{"formula": "Hf₂TaSnS₈", "sg": "P3m1", "case": "Sb substituting for Hf (site 2 of 2), 1 out of 8", "xc": "MS0", "near-Fermi-level density of states (DOS, window half-width ≈ 0.4 eV) [states/eV per atom]": 0.200}
{"formula": "Ag4Cu2Ni3", "sg": "Cm", "xc": "EAM (force field)", "G_Hill [GPa]": 27.08, "aggregate Young's modulus Y (VRH) [GPa]": 75.15, "maximum phonon frequency at Γ (simulation cell) [cm^-1]": 261.3, "E_mix (ref. Ag₄Cu₅ and Ag₄Ni₅, both C2/m) [meV per atom]": 18.18, "ν_H": 0.388, "v_L (polycrystal) [km s⁻¹]": 3.959}
{"formula": "YAuSi (101̄0) surface", "sg": "P6̄2m", "case": "6.0 Å thick", "xc": "HSE12", "calculated VBM–CBM gap [eV]": 0.00}
{"formula": "Hf₃Ta₂NbC₆", "sg": "P1̄", "xc": "r2SCAN+rVV10", "near-Fermi-level density of states (DOS, window half-width ≈ 0.4 eV) [states/eV per atom]": 0.260}